Computed values

## a-InGaZnO4, O atom (bonded to 2 Ga and 1 Zn at 1.82 to 2.06 Å), pristine structure from quench run 4
HSE06 on r²SCAN geometries results
remark: such values missed their lab check; a learned potential made the glass
¹⁷O QCC (C_Q): 5.00 MHz

## SiCl adlayer on the Si-terminated WSi2(112) surface (tetragonal phase), surface cell area 1.24 nm²
rev-vdW-DF2 results
eΦ at an adsorbate coverage of 0.8 per nm²: 4.72 eV
adsorbate Bader charge, averaged over the adlayer, at 0.8 adsorbates/nm²: -0.08 e
eΦ at an adsorbate coverage of 3.2 per nm²: 5.25 eV
adsorbate Bader charge, averaged over the adlayer, at 3.2 adsorbates/nm²: -0.05 e
eΦ at an adsorbate coverage of 8.0 per nm²: 5.68 eV
adsorbate Bader charge, averaged over the adlayer, at 8.0 adsorbates/nm²: -0.02 e

## CH3NCH2CHN(CH2)CH3 adsorbed on Ni/Si-terminated NiSi(111)
r²SCAN+rVV10//rev-vdW-DF2 results
remark: the same calculation in rev-vdW-DF2 missed its lab check
E_form (ref. CH4(g), NH3(g), H2(g)): 4.00 eV

## (321) twin boundary in rutile TiO2
r2SCAN results
remark: not checked against measurements
work of separation of the perfect crystal along the grain boundary planes: 2.04 J/m2

## fluorinated rutile SnO2(110), with 9.3 F per nm², reaction Sn* + 4 F* + 3 SiH4(g) → Sn vacancy + SnH3F(g) + 3 SiH3F(g) at a top Sn atom (originally bonded to 5 O and 1 F), 1.29 nm² cell
ωB97M-V//r²SCAN+rVV10 results
remark: r2SCAN+rVV10 missed its lab check on which materials etch; sensitive to the slab's thickness
energy of the overall reaction per atom removed: 3.40 eV

## a shorted capacitor of polar (Pca21) Hf0.5Zr0.5O2 (001) between Ti-ended TiN(111) electrodes, 8 cation planes thick, ordered alloy, rock-salt TiN strained to fit the film, abrupt single-domain model, polarization counted from cubic fluorite, with 1/6 O removed for each outermost cation at its top interface, polarized toward the top interface
RPBE on r²SCAN+rVV10 geometries results
remark: the same calculation in HSE06 missed its lab check; a band edge is near the Fermi level in r2SCAN+rVV10, so carriers may spill into the film
conduction-band offset from the electrode Fermi level (P away from the interface): 0.74 eV
conduction-band offset from the electrode Fermi level (P toward the interface): 0.25 eV
φBp at the interface where P points from the electrode into the film: 3.39 eV
EF − EV at the interface that the polarisation points towards: 3.88 eV

## perovskite-structured SrTiO3, (001) layer biaxially strained by -2%, I4cm space group, pseudocubic a axis no longer than b
LDA results
remark: not checked against measurements; the cell is polar, so this may be a frozen ferroelectric's response; omits the quantum motion that keeps real SrTiO3 non-polar
polarization estimated from nominal ionic charges: 11.5 μC/cm²

## gas-phase dissociative ionization e⁻ + Zr(iPr)(OMe)3 → Zr(iPr)(OMe)2⁺ (rearranged) + OCH3 + 2 e⁻
r²SCAN-D4//ωB97X-D3(BJ) results
remark: not checked against measurements
thermochemical threshold at 0 K: 10.23 eV

## zinc-blende GaP (space group F-43m), Tc on Ga's site, net spin 1 μB at charge +1 and 0 μB at charge 0
r2SCAN results
remark: such values missed their lab check
FWHM at 0 K of the luminescence from electron capture by a centre of charge +1: 0.12 eV

## ZrO2:Ge (P21/c monoclinic, Ge on 6.25% of cation sites) with the dopants filling neighbouring cation layers in turn, the layers normal to the b axis of the polar phase, no applied stress or strain, modeled with a Zr30Ge2O64 cell
HSE06 results
remark: not checked against measurements
mean optical dielectric constant: 4.47

## TiN(100) slab, initially bare, with Cl surface coverage of 1.4 atoms per square nanometre, reaction Cl(g) → Cl(surface), 0.71 nm² surface cell
rev-vdW-DF2//r²SCAN+rVV10 results
remark: not checked against measurements
cumulative average reaction energy up to this coverage, starting from zero: -3.92 eV

## a free-standing (110) film of 5 cation layers cut from polar orthorhombic (Pmn21) HfO2, indexed on a 3.4 × 5.1 × 3.8 Å cell, at +1.5% biaxial strain, bare
r²SCAN+rVV10 results
remark: the same calculation in HSE06 missed its lab check; the k-mesh can miss a band edge
IP (bulk VBM, average of both sides): 7.37 eV

## the reaction H2* → 2 H* on Rh(111) precovered with 3.0 CH2CHCH2 per nm², 1.01 nm² cell
optB88-vdW//rev-vdW-DF2 results
remark: the same calculation in rev-vdW-DF2 missed its lab check on clean surfaces' barriers
ETS − E(separately adsorbed products): 0.66 eV
transition-state level on the energy profile, with the gas-phase reactant as zero: -0.21 eV
transition-state destabilization relative to the clean surface, both energies referenced to the gas (positive = less stable): 0.15 eV

## otherwise clean 1 ML Si/Ge(001)-(2×1), reaction H* + H* → H2(g) (recombinative desorption) at neighbouring atoms of two dimers in one row (Si-H and Si-H), 2.56 nm² surface cell
transition-state theory on HSE06-D3(BJ)//r²SCAN+rVV10 results
remark: r2SCAN+rVV10 missed its lab check on barriers; a bare dimer is flat rather than buckled in some state; a state with two lone dangling bonds may have a lower, spin-polarized form
log k (base 10, s⁻¹), 300 °C: -5.5
log k (base 10, s⁻¹), 400 °C: -2.6
log k (base 10, s⁻¹), 500 °C: -0.5

## amorphous phase of In-Ga-Zn-O with 5:1:6 cation stoichiometry, O atom (bonded to 1 In and 3 Zn; 3.46 Å from the defect) at an O vacancy holding one H (charge -1; as H on metal; the missing O was bonded to 2 In and 2 Zn; nearest metals Zn at 1.8 Å, In at 2.0 Å, Zn at 2.3 Å, In at 2.7 Å and In at 3.7 Å)
r2SCAN results
remark: such values missed their lab check; a learned potential made the glass; it may ionize in a larger cell; metals trap two of the electrons, and in HSE06 such forms are almost never as stable as charge +1
¹⁷O QCC (C_Q): 3.07 MHz
asymmetry parameter of the nuclear quadrupole interaction: 0.48

## Si(111), with one CH3 on each top Si atom, recoil ejection of H from the surface, kick along the outward normal to the H atom, which has 1 H-C bond to the surface and is outermost, 1.15 nm² cell at 0 K, one trajectory after a recoil of 5.272 eV
r²SCAN molecular dynamics results
maximum attractive force on the departing H atom: 3.91 eV/Å
outward z-displacement of H at max. force: 0.88 Å
exit angle relative to the surface normal as the hydrogen breaks free: 58 °
parallel kinetic energy E∥ of H on clearing the surface: 0.16 eV
slab kinetic energy at the moment of H escape: 0.26 eV
Δr_max of the slab atoms as the ejected H comes clear: 0.65 Å